Simulation summary

Task: estimate the r2SCAN+rVV10 result for Ba<sub>2</sub>N (space group R-3m, #166).
Answer: mean surface energy of the equilibrium shape 0.35 J/m², flatness of the equilibrium shape 1.01, elongation of the equilibrium shape 1 and formation energy of a 5 nm particle -0.536 eV per atom

Task: estimate the DFT (r2SCAN) result for K<sub>2</sub>BeF<sub>4</sub> (space group Pnma, #62).
Answer: mean surface energy of the equilibrium shape 0.36 J/m², share of the equilibrium shape on its main form of face 23 %, flatness of the equilibrium shape 1.08, elongation of the equilibrium shape 1.01, sphericity of the equilibrium shape 0.94 and formation energy of a 5 nm particle -3.281 eV per atom

Q: What does DFT (r2SCAN) give for K2ZnB2O5 (space group C2/c)?
A: The mean surface energy of the equilibrium shape is 0.37 J/m², the share of the equilibrium shape on its main form of face is 63 %, the flatness of the equilibrium shape is 1.17, the elongation of the equilibrium shape is 2.18, the sphericity of the equilibrium shape is 0.80 and the formation energy of a 5 nm particle is -2.234 eV per atom.

Task: estimate the DFT (r2SCAN) result for Sc<sub>3</sub>Ni<sub>7</sub>B<sub>2</sub> (space group P6<sub>3</sub>/mmc, #194) (face: (0 0 1)).
Answer: mean surface energy of the equilibrium shape 2.21 J/m², share of the equilibrium shape on its main form of face 28 %, flatness of the equilibrium shape 1, elongation of the equilibrium shape 1, sphericity of the equilibrium shape 0.97 and formation energy of a 5 nm particle -0.348 eV per atom

Task: estimate the DFT (r2SCAN) result for Ta55Sb8Se10 (space group C2).
Answer: mean surface energy of the equilibrium shape 0.61 J/m², share of the equilibrium shape on its main form of face 75 %, flatness of the equilibrium shape 5.71, elongation of the equilibrium shape 1.01, sphericity of the equilibrium shape 0.57 and formation energy of a 5 nm particle -0.069 eV per atom

Q: What does DFT (r2SCAN) give for MnFe4Hg (space group P4/nmm)?
A: The mean surface energy of the equilibrium shape is 0.95 J/m², the share of the equilibrium shape on its main form of face is 60 %, the flatness of the equilibrium shape is 3.05, the elongation of the equilibrium shape is 1, the sphericity of the equilibrium shape is 0.74 and the formation energy of a 5 nm particle is 0.198 eV per atom.

Task: estimate the DFT (PBEsol) result for Ti<sub>8</sub>Pt<sub>8</sub>Si<sub>7</sub>Sb (space group F-43m, #216).
Answer: mean surface energy of the equilibrium shape 1.69 J/m², flatness of the equilibrium shape 1, elongation of the equilibrium shape 1, sphericity of the equilibrium shape 0.90 and formation energy of a 5 nm particle -0.689 eV per atom

Q: What does DFT (r2SCAN) give for AlZrNbO6 (space group P321)?
A: The mean surface energy of the equilibrium shape is 1.40 J/m², the share of the equilibrium shape on its main form of face is 22 %, the flatness of the equilibrium shape is 1, the elongation of the equilibrium shape is 1.03, the sphericity of the equilibrium shape is 0.96 and the formation energy of a 5 nm particle is -3.147 eV per atom.

Q: What does DFT (PBEsol) give for CaVO<sub>3</sub> (space group R-3c, #167)?
A: The mean surface energy of the equilibrium shape is 1.21 J/m², the elongation of the equilibrium shape is 1 and the formation energy of a 5 nm particle is -2.745 eV per atom.

Q: What does r2SCAN+rVV10 give for RbSn2As2 (space group R-3m)?
A: The mean surface energy of the equilibrium shape is 0.51 J/m², the flatness of the equilibrium shape is 1.01, the elongation of the equilibrium shape is 1, the sphericity of the equilibrium shape is 0.93 and the formation energy of a 5 nm particle is -0.238 eV per atom.

Task: estimate the DFT (r2SCAN) result for KZnSiO<sub>2</sub>(BO<sub>3</sub>) (space group P2<sub>1</sub>2<sub>1</sub>2<sub>1</sub>, #19).
Answer: mean surface energy of the equilibrium shape 0.55 J/m², share of the equilibrium shape on its main form of face 53 %, flatness of the equilibrium shape 1.42, elongation of the equilibrium shape 1.2, sphericity of the equilibrium shape 0.85 and formation energy of a 5 nm particle -2.372 eV per atom

Q: What does DFT (r2SCAN) give for Pb<sub>2</sub>Al<sub>6</sub>SnSi<sub>6</sub>O<sub>24</sub> (space group P-3, #147)?
A: The mean surface energy of the equilibrium shape is 0.62 J/m², the share of the equilibrium shape on its main form of face is 42 %, the flatness of the equilibrium shape is 2.21, the elongation of the equilibrium shape is 1, the sphericity of the equilibrium shape is 0.81 and the formation energy of a 5 nm particle is -2.792 eV per atom.

Task: estimate the DFT (r2SCAN) result for CaBi<sub>2</sub>O<sub>6</sub> (space group I4/m, #87) (remark: with most of the surface rearranged).
Answer: mean surface energy of the equilibrium shape 0.55 J/m², share of the equilibrium shape on its main form of face 39 %, flatness of the equilibrium shape 1, elongation of the equilibrium shape 1.37, sphericity of the equilibrium shape 0.90 and formation energy of a 5 nm particle -1.305 eV per atom

Q: What does DFT (r2SCAN) give for CoGa3O6 (space group P21/m)?
A: The mean surface energy of the equilibrium shape is 0.91 J/m², the share of the equilibrium shape on its main form of face is 52 %, the flatness of the equilibrium shape is 1.84, the elongation of the equilibrium shape is 1.04, the sphericity of the equilibrium shape is 0.77 and the formation energy of a 5 nm particle is -1.777 eV per atom.

Task: estimate the DFT (r2SCAN) result for GdNbO<sub>4</sub> (space group I4<sub>1</sub>/amd, #141).
Answer: mean surface energy of the equilibrium shape 0.74 J/m², share of the equilibrium shape on its main form of face 56 %, flatness of the equilibrium shape 1, elongation of the equilibrium shape 1.44, sphericity of the equilibrium shape 0.87 and formation energy of a 5 nm particle -3.206 eV per atom

Task: estimate the DFT (r2SCAN) result for Mn4AlSb4 (space group I4/m).
Answer: mean surface energy of the equilibrium shape 0.44 J/m², share of the equilibrium shape on its main form of face 69 %, flatness of the equilibrium shape 1, elongation of the equilibrium shape 2.09, sphericity of the equilibrium shape 0.82 and formation energy of a 5 nm particle -0.050 eV per atom